Task: estimate the rev-vdW-DF2//r2SCAN+rVV10 result for the etch step (*O)2SiF2 + HF(g) + H2O(g) → (*O)SiF3 + *OH + H2O(g) (HF breaking the Si-O back bond, with H2O as the proton's relay) on α-quartz SiO2(0001) with 9.7 Q2 silanols (OH groups) per nm² (1.44 nm² supercell) (remark: not checked against measurements).
Answer: co-adsorption energy of both molecules before reaction (negative if bound) -1.30 eV, reaction energy (from the separated reactants to the separated products) 0.07 eV, reaction energy (from the separated reactants to the separated products, at the best site found) -0.29 eV and reaction energy (from the separated reactants to the adsorbed products, before desorption) -0.52 eV